{"compound": "wurtzite Al0.83Sc0.17N:O with 12.5% anion-site substitution and 4.17% of cation sites vacant for charge compensation", "system": "single-domain, fully relaxed Al38Sc8N42O6 supercell, one special quasi-random structure", "method": "DFT (LDA)", "remark": "not checked against measurements", "elastic stiffness coefficient c11 (Voigt notation) [GPa]": 312, "elastic stiffness coefficient c12 (Voigt notation) [GPa]": 138, "elastic stiffness coefficient c13 (Voigt notation) [GPa]": 127, "elastic stiffness coefficient c33 (Voigt notation) [GPa]": 232, "elastic stiffness coefficient c44 (Voigt notation) [GPa]": 98}
{"compound": "bare Ir(111) surface", "system": "Al atom (bonded to 2 Cl and C, and to 3 Ir of the surface) of intact adsorbed AlMeCl2, adsorbate coverage of 0.98 per nm²", "method": "r2SCAN ΔSCF on r2SCAN+rVV10 geometries", "remark": "not checked against measurements", "core-level Al 2p3/2 binding-energy shift (relative to Al bonded to C and 2 Cl in gaseous AlMeCl2, after adding the adsorbate-free surface's work function) [eV]": -2.44, "initial-state part of the Al 2p3/2 shift (relative to Al bonded to C and 2 Cl in gaseous AlMeCl2, after adding the adsorbate-free surface's work function) [eV]": 0.47, "final-state (screening) part of the Al 2p3/2 shift (relative to Al bonded to C and 2 Cl in gaseous AlMeCl2, after adding the adsorbate-free surface's work function) [eV]": -2.91}
{"compound": "gas-phase reaction AsBr3 + NH3 → AsBr2(NH2) + HBr", "method": "PBE0-D3(BJ)", "remark": "not checked against measurements", "ΔH_rxn at 298 K [kJ mol⁻¹]": 51.3, "reaction entropy at 298 K and 1 bar [J/(mol K)]": 11}
{"compound": "gaseous PtF4", "system": "name: platinum tetrafluoride", "method": "r2SCAN-D4//ωB97X-D3(BJ)", "remark": "the singlet is spin-contaminated, so the true gap is probably about twice this", "S–T gap E_singlet − E_triplet (without ZPVE) [eV]": 0.17}
{"compound": "elementary step CO_ads → C_ads + O_ads at the Si-terminated Mo5Si3(110) surface", "method": "optB88-vdW//rev-vdW-DF2", "remark": "not checked against measurements", "energy change of the surface reaction, each species adsorbed on its own [eV]": -0.19}
{"compound": "wurtzite GaN(0001) film sandwiched between Ta-terminated TaN(111) electrodes under short-circuit conditions", "system": "single-domain model, film thickness of 8 cation planes, TaN (rock salt) epitaxially strained to the film", "method": "r2SCAN+rVV10", "remark": "not checked against measurements; an interface reacted", "through-thickness strain in the middle of the film relative to bulk strained to the same in-plane lattice [%]": -0.2}
{"compound": "amorphous MoO3 with 4.1 OH per nm² (a model of molybdenum's native oxide)", "system": "(ethylcyclopentadienyl)(pyrrolyl)ruthenium adsorbed, 1.46 nm² cell", "method": "r2SCAN+rVV10", "remark": "one patch of a glass that a learned potential made", "dipole moment change per cell upon adsorption (positive end outward = positive) [e Å]": 1.05, "zero-point vibrational energy correction to E_ads [eV]": 0.03, "harmonic ΔS of adsorption at 250 °C and 1 bar [J/(mol K)]": -197}
{"compound": "single gas-phase pair of neutral Co and Lu atoms", "system": "lowest-energy state found, zero impact parameter, as a function of c.m. collision energy", "method": "scalar-relativistic CCSD(T)", "remark": "not checked against measurements", "r_min at 1 eV [Å]": 1.655}